1. Cu (111), bare, HfCl4 adsorbed on a full inhibitor layer of CF3COOH (bound by CF3COOH → C2O2F3* + ½ H2; 6.1 per nm²), less one molecule per cell,, supercell area 1.48 nm², p_gas = 10 Pa: transition-state theory on optB88-vdW//r²SCAN+rVV10 (remark: not checked against measurements; it binds more strongly between the inhibitors; rates may be too high at low temperature; with estimated vibrations) log10(equilibrium coverage) of the molecularly adsorbed species at 250 °C, as a fraction of sites and with reactions neglected -5.8
2. appearance of F⁺ from gaseous CHF2Br under electron impact (co-products: CHFBr + 2 e⁻): r²SCAN-D4//ωB97X-D3(BJ) thermodynamic threshold energy at 0 K 22.42 eV
3. thermal ALD of Mo on Mo(110) from Mo(PhMe)2, then HCHO, doses: 10 Pa for 2 s then 100 Pa for 10 s, with 5 s purges: a mean-field microkinetic model on r²SCAN+rVV10//rev-vdW-DF2 (worse than guessing on published processes) (remark: this model missed its lab check; the model has no sink for the precursor's carbon, so any that stays limits growth; saturation is unsure, as dense layers rebuild the surface; no growth of Mo, with solid C favoured; that may be false, as this functional puts deposition too far uphill) net per-cycle Mo growth at 200 °C 0.00 atoms/nm², net per-cycle Mo growth at 300 °C 0.00 atoms/nm², net per-cycle Mo growth at 400 °C 0.00 atoms/nm²
4. a-SiO2 slab with 4.1 surface OH per nm², reaction O-H* + HfCl4 → O-HfCl3* + HCl at a full inhibitor layer of trimethoxy(phenyl)silane (bound by SiPh(OMe)3 + H* → SiC8H11O2* + CH4O; 2.1 per nm²), less one molecule per cell,, supercell area 1.45 nm², p_gas = 10 Pa: transition-state theory on rev-vdW-DF2//r²SCAN+rVV10 (remark: not checked against measurements; one patch of a glass that a learned potential made; the reference layer relaxed to a lower form; the slab has a lower form; with estimated vibrations) log10(net TOF / s⁻¹) at 150 °C, without competing reactions 4.1, log10(net TOF / s⁻¹) at 250 °C, without competing reactions 4.0, log10(net TOF / s⁻¹) at 350 °C, without competing reactions 3.6
5. isolated neutral Al–Ag diatomic system, lowest state found, head-on (180° c.m. scattering), c.m. energies: scalar-relativistic MP2 (remark: not checked against measurements) apsis of the collision at 1000 eV 0.525 angstrom, apsis of the collision at 3000 eV 0.3546 angstrom
6. low-density amorphous structure of InGaZnO4 at 5.53 grams per cubic centimetre, In atom (bonded to 6 O at 2.07 to 2.49 Å), pristine, quenched model 2: DFT (r2SCAN) (remark: such values missed their lab check, which had only other elements; a learned potential made the glass) QCC C_Q for In-115 -201 MHz, quadrupolar asymmetry parameter η_Q 0.77
7. Σ7 (321)[-111] symmetric tilt grain boundary in fluorite CoSi2: DFT (r2SCAN) (remark: may include another fault beside the boundary; a lower structure may exist) r_void,max (void center to nearest nucleus) 2.34 angstrom
8. Ru2Si (Pnma), off-stoichiometric, +0.2 at.% Ru: PBEsol + transition-state theory with r²SCAN vibrations (remark: the same calculation in r2SCAN missed its lab check on diffusion in compounds; a lower path may exist) activation energy for net-transport (non-tracer) diffusion of whole formula units along the c axis at 300 °C 4.65 eV, log10[D_f.u. (cm² s⁻¹)] for net mass transport, not tracer diffusion, at 100 °C, ∥ c -60.1, log10[D_f.u. (cm² s⁻¹)] for net mass transport, not tracer diffusion, at 300 °C, ∥ c -38.5, log10[D_f.u. (cm² s⁻¹)] for net mass transport, not tracer diffusion, at 400 °C, ∥ c -32.4